First-principles data

Compound & Space group & Case & Functional & Result \\
\hline
Al5Ni3PtRu & P4mm, no. 99 & Zn_Al (site 2 of 5), 1 in 20 & DFT (PBEsol) & substitution energy E_sub 0.78 eV \\
Rh3NiGa2 & P-3m1 & - & r2SCAN meta-GGA & unit-cell edge length a 4.206 Å; lattice parameter c 5.152 Å; mass density 10.66 g cm⁻³; average nearest-neighbor distance 2.541 Å; minimum atomic pair distance r_min 2.524 Å \\
PbSn3Te4 & Cmmm, no. 65 & - & DFT (PBEsol) & B_0 46 GPa \\
ordered Ba0.5Sr0.25Ca0.25 & F-43m, no. 216 & Ba_Sr^0, 32-atom cell & DFT-LDA & average DOS within approximately ±0.4 eV of the Fermi level 1.253 states/eV per atom \\
C3HfNb2 & P-3m1, no. 164 & Mo_Nb, 1 in 8 & DFT-LDA & average DOS within approximately ±0.4 eV of the Fermi level 0.309 states/eV per atom \\
ClScSe & Pmmn, no. 59 & - & HSE06+D3 & theoretical E_g^dir 2.442 eV \\
AlMo2PtTiW3 & P1, no. 1 & - & MACE-MPA-0 (machine-learned potential) & B_0 270 GPa \\
Ba4SnPbBi5 & Pm & - & DFT (PBEsol) & average DOS within approximately ±0.4 eV of the Fermi level 0.489 states/eV per atom; Hill-averaged shear modulus G_H 15.87 GPa; Hill Young's modulus E_H 41.36 GPa; highest Γ-point phonon frequency of the simulation cell 139.4 cm^-1; ΔH_mix relative to Ba4Sn2Bi5 (P2/m) and Ba4Pb2Bi5 (P2/m) 0.561 meV per atom; ν_H 0.303 \\